DFT results

Calculations on SrRhSn [P4/nmm] (+1% [110] uniaxial strain) with GGA-PBEsol (remark: without LO-TO splitting) yield an ω_max(Γ) of 192 cm-1.
Calculations on In2Ga2PAs3 [R3m] (at 1 GPa) with GGA-PBEsol (remark: without LO-TO splitting) yield an ω_max(Γ) of 324 cm-1.
With r²SCAN, we obtain for Ba₄BiAsO₈ [Cmmm] (remark: without LO-TO splitting) an ω_max(Γ) of 667 cm-1.
Calculations on CaZrHf₂O₇ [C2] with r²SCAN (remark: without LO-TO splitting) yield an ω_max(Γ) of 847 cm-1.
Calculations on TaW₄Ru [P-3m1] with MACE-MPA-0 (machine-learned potential) (remark: without LO-TO splitting) yield an ω_max(Γ) of 176 cm-1.
With GGA-PBEsol, we obtain for MgGa₂SiN₄ [I-42m] (at 6 GPa) (remark: without LO-TO splitting) an ω_max(Γ) of 822 cm-1.
With rVV10, we obtain for Sc₂B [P-3m1] (remark: without LO-TO splitting) an ω_max(Γ) of 505 cm-1.
With BLYP, we obtain for MgHgTe₂ [P-4m2] (remark: without LO-TO splitting) an ω_max(Γ) of 240 cm-1.
With r²SCAN, we obtain for PdIn [Pm-3m] ((111)-plane biaxial strain: +2%) (remark: without LO-TO splitting) an ω_max(Γ) of 153 cm-1.
With GGA-PBEsol, we obtain for Sc₂HfAu [P4/mmm] (same cell size and shape as Sc₂HfCu) (remark: without LO-TO splitting) an ω_max(Γ) of 237 cm-1.
With r²SCAN, we obtain for Na₂HgBi [Cmcm] (same cell size and shape as Na₂AuBi) (remark: without LO-TO splitting) an ω_max(Γ) of 190 cm-1.
With GGA-PBEsol, we obtain for CaMg5P4 [P-3m1] (+1.6% biaxial strain in the (0001) plane) (remark: without LO-TO splitting) an ω_max(Γ) of 341 cm-1.